Within scalar-relativistic CCSD(T), an isolated system of one neutral iridium atom and one neutral thallium atom (collision: head-on, energy: CM frame, electronic state: lowest found) (remark: not checked against measurements; lacks spin-orbit coupling, which matters here) is found to have a distance of closest approach r_0 at E = 30 eV of 1.566 Å and a distance of closest approach r_0 at E = 100 eV of 1.295 Å.
Within CCSD(T)//ωB97X-D3(BJ), the ReO⁺ + NH2⁻ channel in the electron-impact ion-pair dissociation of gas-phase ReO(NH2) (remark: not checked against measurements; some of this molecule's thresholds have a large triples correction; a ground state's spin is unsure) is found to have a minimum energy thermochemically required for the reaction at 0 K of 11.86 eV.
Within rev-vdW-DF2, CHC* → CH* + C* on Ru(10-15) is found to have a transition-state C–C bond length for the bond being broken of 2.31 Å, an absolute value of the transition-state imaginary frequency, frozen slab of 153 1/cm, a Q_ads^TS (Bader, net) of -0.96 e and a zero-point energy correction to the forward activation energy of -0.04 eV.
the gas-phase oxygen transfer Ir(EtCp) + N2O → IrO(EtCp) + N2 was studied in PBE0-D3(BJ)//ωB97X-D3(BJ) (remark: the same calculation in ωB97M-V missed its lab check on transition metals' reaction enthalpies; strong spin-orbit coupling is left out), where its enthalpy change of the reaction at 298 K equals -448.7 kJ/mol.